First-principles data

Within EAM (force field), Ta8Pd [I4/mmm] is found to have a lowest optical phonon at the zone centre (negative if imaginary) of 63.63 cm⁻¹.

Co$_3$Nb$_2$Sn [#194] was studied in PBEsol, where its lowest optical phonon at the zone centre (negative if imaginary) equals 48.88 cm⁻¹.

Within PBEsol, LuO$_3$Y [#161] is found to have a lowest optical phonon at the zone centre (negative if imaginary) of 125.0 cm⁻¹.

Ca$_6$SeTe$_5$ [#12] was studied in MACE-MPA-0 (machine-learned potential), where its lowest optical phonon at the zone centre (negative if imaginary) equals 66.80 cm⁻¹.

Within PET-MAD-S 1.6 (machine-learned potential), FrLiPo$_2$Zn [#119] is found to have a lowest optical phonon at the zone centre (negative if imaginary) of 38.64 cm⁻¹.

Within MACE-MPA-0 (machine-learned potential), Al$_4$CuPdSc$_2$ [#38] is found to have a lowest optical phonon at the zone centre (negative if imaginary) of 119.7 cm⁻¹.

Ir$_4$NiRh$_5$ [#123] was studied in PBEsol, where its lowest optical phonon at the zone centre (negative if imaginary) equals 58.44 cm⁻¹.

Ag$_2$Br$_4$Pb [#12] was studied in MACE-MPA-0 (machine-learned potential), where its lowest optical phonon at the zone centre (negative if imaginary) equals 17.89 cm⁻¹.